Computed values

At the optB88-vdW level, TaPSe (Immm) shows a mean density of states in a window of roughly ±0.2 eV centred on EF of 0.369 states/eV per atom.

At the HSE06 level, AgInSn2 (P4/mmm, no. 123) (+2.25% shear strain between [100] and [001]) shows a mean density of states in a window of roughly ±0.2 eV centred on EF of 0.326 states/eV per atom, a ⟨vF⟩ of 10.36 10⁵ m/s, a strain-induced change in total energy of 0.696 meV per atom and a τ_shear of 0.312 GPa.

According to PBEsol, HfTaF6 (Fm-3m) (on the lattice of HfVF6) (remark: doubtful: a missing or small moment may come from starting with too little spin, or none) has a mean density of states in a window of roughly ±0.2 eV centred on EF of 0.875 states/eV per atom.

According to r²SCAN, Mg2Pd2Al (C2/m) has a calculated bandgap energy of 0.00 eV.

At the PBEsol+D3(BJ) level, Ag2CuSbSe4 (I-42m, no. 121) shows a mean density of states in a window of roughly ±0.2 eV centred on EF of 0.268 states/eV per atom.

According to SevenNet-l3i5 (machine-learned potential), Ta8CoSi3 (P422, no. 89) has a shear sound speed (polycrystalline) of 2.192 km/s and a θD from elastic constants of 290.0 K.

At the LDA level, L21 TiCo2Al (+2% uniaxial strain along [110]) shows a magnetic moment per atom of 0.18 μB per atom. As measured, unstrained TiCo2Al (L2_1, Fm-3m) has a saturation moment per atom of 0.175 μB.

According to r²SCAN, BeSn2ZnTe4 (C2/m, no. 12) has a volumetric mass density of 6.417 g/cm³, a mean distance to the closest neighbouring atom of 2.821 Å, a lattice parameter a of 14.21 Å, a unit cell dimension b of 4.225 Å, a lattice parameter c of 7.203 Å and a ∠(a, c) of the conventional cell of 100.2 degrees.

According to PBEsol, ScTe (P63/mmc, no. 194) (at 4.5 GPa) has a lowest zone-center optical phonon frequency (negative if imaginary) of 84.54 1/cm.

At the PBEsol level, Pd6Ge2S (P-62m, no. 189) shows a lowest zone-center optical phonon frequency (negative if imaginary) of 67.24 1/cm, an ab-plane electron-phonon resistivity at 300 K of 30.59 μΩ cm, a phonon contribution to the c-axis resistivity at 300 K of 27.20 μΩ cm, a λe-ph of 0.406 and an electron mean free path λ (300 K) of 6.946 nm.

At the HSE06 level, Y2RuCo3 (R-3m, no. 166) (on the lattice of Sc2RuCo3) (remark: doubtful) shows a lowest zone-center optical phonon frequency (negative if imaginary) of 146.6 1/cm.

At the PBEsol level, TlVTe3 (C2221) shows a volumetric mass density of 7.611 g/cm³, a mean distance to the closest neighbouring atom of 2.736 Å, a lattice parameter a of 7.322 Å, a unit cell dimension b of 12.89 Å, a lattice parameter c of 5.902 Å and a Tl-site bond length averaged over the 12 nearest neighbours of 3.660 Å.

At the SevenNet-l3i5 (machine-learned potential) level, La2Ag2O5 (C2/m, no. 12) (-3% biaxial strain in the (100) plane) (remark: without LO-TO splitting) shows a top zone-centre optical mode of 583 1/cm.

According to HSE06, MgCdSn2Sb4 (I-4, no. 82) has a formation energy per atom of -0.16 eV/atom.

According to PET-MAD-S 1.6 (machine-learned potential), RaMgSbH (P3m1, no. 156) (remark: without LO-TO splitting) has a top zone-centre optical mode of 1030 1/cm.

According to r2SCAN+D3(BJ), As (R-3m) has a calculated bandgap energy of 1.57 eV. In the lab, As (amorphous) shows a band gap of 1.18 eV (300 K).